First-principles data

According to HSE06, monoclinic CrZnBi2O6 (space group Cm, no. 8) has a computed Eg of 2.34 eV.

According to r2SCAN, Pd2CuBi (space group Fm-3m) has a λ_dip (reflectance) of 620 nm and a reflectance at the local minimum of the reflection spectrum of 38 %.